DFT results

Zn2InAsSe2 [Imm2] was studied in DD-r2SCANH with spin-orbit coupling, where its calculated E_gap equals 1.65 eV. Within r2SCAN+rVV10, the (101̄7) face of LiLu₂CuSe₄ [R3m] is found to have a surface energy per unit area of 0.63 J/m². Within HSEsol, GdAg₄Cu₄In₃Ga₄Se₁₆ [P4̄] is found to have an E_f of -0.65 eV atom⁻¹. The (101̄) face of Gd₈MnGa₇O₂₄ [P2₁/c] was studied in DFT-r2SCAN, where its surface energy per unit area equals 1.56 J/m².